First-principles data

1. Cd$_{2}$HgS$_{3}$ (space group P3m1), +2% (0001) biaxial strain: DFT (LDA) (remark: doubtful: the gap is so narrow that the bands may be crossed or inverted) calculated smallest direct gap 0.152 eV
2. MgSiTa2O8 (space group P2): DFT-HSE06 calculated smallest direct gap 5.265 eV
3. ordered Au$_{3}$Ga$_{0.5}$Al$_{0.5}$F$_{6}$ (space group R$\bar{3}$m): HSE06@PBE calculated smallest direct gap 1.060 eV
4. ordered GaP$_{0.5}$As$_{0.25}$Sb$_{0.25}$ (space group Amm2), uniaxially strained by +3% along [100]: DFT-PBE (remark: doubtful: the gap is so narrow that the bands may be crossed or inverted) calculated smallest direct gap 0.038 eV